Computed values

1. orthorhombic perovskite ScVO3, (001) facet, thickness t = 7.5 Å: r2SCAN surface energy σ 1.66 J/m^2
2. monoclinic In5AsSb4 in Cm, neutral antimony monovacancy (V_Sb) (site 1 of 2), 30-atom cell, chemical potentials of the pure elements: MS-B86bl (remark: doubtful: it includes the strain energy of another functional's geometry) formation enthalpy 2.20 eV
3. monoclinic Hf2Sn2S5Se3 in Pm: r²SCAN+D3(BJ) lattice constant a 6.400 Å, b 3.698 Å, c lattice constant 12.22 Å
4. tetragonal Rb2PoBr6 in I4/m, tellurium dopant on a bromine site (Te_Br) (3-fold site), 1 of 24 replaced: PBEsol calculated energy gap between occupied and unoccupied states 0.405 eV
5. W2IrRh5 in Amm2: r2SCAN E_form -0.30 eV atom⁻¹
6. orthorhombic In2PSb in Amm2, (110) facet, thickness t = 9.1 Å: PBEsol mean nearest-neighbour distance 2.699 Å, slab thickness between the outermost nuclei 8.791 Å, shortest interatomic distance d_min 2.519 Å
7. orthorhombic Ba3GeO in Pnma, (100) facet, thickness t = 11.3 Å: r2SCAN CBM depth below vacuum 1.59 eV
8. tetragonal Cu2NiZnTe4 in I-42m, chromium dopant on a copper site (Cr_Cu), 1 of 8 replaced: r2SCAN (remark: doubtful) average bond length at the dopant site (4 nearest neighbors) 2.643 Å
9. monoclinic TaMo4S10 in Cm: SG4 density of electronic states g(E) within roughly 0.4 eV on either side of the Fermi level 0.236 states/eV per atom
10. Ba2OFAt in C2/m, La substituting for Ba (5-fold site), 1 in 12: HSE06 (remark: doubtful: the moment doesn't fit the electron count, so bands are partly filled on this k-mesh) calculated largest gap near EF 3.433 eV, calculated energy gap between occupied and unoccupied states 0.000 eV, total spin moment per cell 0.750 μ_B, largest local magnetic moment (spin contribution) 0.038 μ_B
11. AcZnAsO in P4/nmm, (100) surface, 4.1 Å film: HSE06 surface energy σ 0.77 J/m^2
12. cubic Mo6SbAs in Pm-3: r2SCAN density of electronic states g(E) within roughly 0.4 eV on either side of the Fermi level 0.655 states/eV per atom, Hill-averaged shear modulus GH 99.49 GPa, VRH Young's modulus 262.2 GPa, ΔE_mix vs. Pm-3n Mo3As and Pm-3n Mo3Sb 22.58 meV per atom, Poisson's ratio from the Hill-averaged bulk and shear moduli 0.318, polycrystalline longitudinal sound velocity 6.064 km/s
13. Ir2Co2NiAl5, (110) thin film, ~8 Å slab cut parallel to the {101} planes of the tetragonal parent structure: vdW-DF3-opt2 density of electronic states g(E) within roughly 0.2 eV on either side of the Fermi level 0.599 states/eV per atom
14. tetragonal Y2CuGa in P4/mmm: MACE-MPA-0 (machine-learned potential) bulk modulus B 72 GPa
15. VNbO4 in I41/a, (001) surface, 12.6 Å film: r²SCAN+D3(BJ)-ATM IP 4.95 eV
16. rhombohedral HfTe2 in R-3m, 2D sheet, 2L: HSE12 (remark: doubtful) calculated bandgap energy 0.25 eV